Calculated properties

With HSE06, we obtain for CaZnZrF8 (space group No. 82) a ΔH_f of -3.6 eV atom⁻¹.